Simulation summary

lanthanum gallium zirconium oxide La3Ga5ZrO14 (P321) | r2SCAN+rVV10 | magnetization M: 0.00 μ_B/atom
bismuth iron oxide Bi3FeO6 (Cmc2_1), (110) surface | HSE06, as a correction to r2SCAN (remark: the crystal distorts in a learned potential) | EA (HSE06): 2.79 eV | HSE06 depth of the valence band maximum below the vacuum level: 5.86 eV
As1 In3 O7 (P2_1/m) | DFT (r2SCAN) | enthalpy of formation: -1.69 eV per atom
Mg5CdO6 (C2/m), (10-1) surface | G0W0@r2SCAN, with the vacuum from r2SCAN | EA (G0W0, most stable surface): 0.79 eV | G0W0 ionization potential of the most stable surface: 6.46 eV
Ag2InGaO4 (C2/m) | DD-r2SCANH with spin-orbit coupling | theoretical energy gap: 2.26 eV
SrCaCrNbO6 (Pc), (001) surface | r2SCAN+U | adsorption energy of atomic hydrogen on a surface anion: -0.05 eV
mercury zinc telluride Hg3ZnTe4 (I-42m) | r2SCAN+rVV10 | magnetization M: 0.00 μ_B/atom
Lu3NiRh2 intermetallic (P4/mmm) | DFT (r2SCAN) | density: 11.99 g/cm^3 | energy relative to the most stable decomposition products: 20 meV per atom | cohesive energy: 5.56 eV per atom | electronic density of states at the Fermi level N(EF): 0.45 per eV per atom
magnesium tin nitride (MgSnN2) (R-3m) | r2SCAN+rVV10 | average volume per atom: 11.1 Å3/atom
magnesium tungsten oxide Mg2WO5 (Cmcm), (010) surface | the study of adsorption in HSE06+D4 (starting from r2SCAN's structures) | hydrogen adsorption energy E_ads at the HSE06-D4 level: -0.017 eV
hafnium vanadium oxide HfVO4 (P2/c) | DFT (r2SCAN) | density: 7.92 g/cm^3 | energy relative to the most stable decomposition products: 25 meV per atom | cohesive energy: 6.93 eV per atom
ZnMoO4 (P2/c) | DFT (r2SCAN) | elastic shear modulus: 38 GPa | Young's modulus: 104 GPa
scandium vanadium germanide ScV6Ge6 (P6/mmm) | DFT (r2SCAN) | density: 6.70 g/cm^3 | energy relative to the most stable decomposition products: 3 meV per atom | cohesive energy: 4.72 eV per atom | electronic density of states at the Fermi level N(EF): 0.23 per eV per atom
cesium nickel oxide Cs2NiO2 (I4/mmm), gap: HSE06, wavelength: 589, thickness: 500 | r2SCAN+U with independent particles and HSE06's gap, where absorption reaches 1 per μm (remark: by direct transitions alone, 0.03 eV above the indirect gap) | photon energy at which the absorption coefficient reaches 1 μm⁻¹: 4.23 eV
NaCaIrH6 (F-43m) | DFT (r2SCAN) | magnetization M: 0.00 μ_B/atom
calcium gallium nitride CaGaN (P4/nmm), neutral N-site vacancy (V_N) | DFT (r2SCAN) | vacancy-induced change in total magnetic moment: 0.00 μ_B